Computed values

We ran r2SCAN+rVV10 on monoclinic Ag2Br6GeK2 [C2/m, no. 12] and found that its hole mass (at 12° from c) is 0.91 m_e, its hole mass (at 12° from the normal to the bc plane) is 1.2 m_e and its hole mass (along b) is 1.3 m_e.
When orthorhombic ordered Mg0.75Zn0.25 [Cmcm, no. 63] is calculated with r2SCAN, the states at the Fermi level is 0.34 per eV per atom.
When triclinic C13H18O2 [P-1, no. 2] is calculated with r2SCAN+rVV10, the elastic constant (C45) is -0.5 GPa, the elastic constant (C46) is 2.4 GPa and the elastic constant (C56) is 1.6 GPa.
When monoclinic Br6KRb2Y [P2_1/c, no. 14] is calculated with r2SCAN+rVV10, the mean Bader basin volume (Rb) is 29.5 Å³, the mean Bader basin volume (K) is 21.1 Å³, the mean Bader basin volume (Y) is 14.6 Å³ and the mean Bader basin volume (Br) is 44.3 Å³.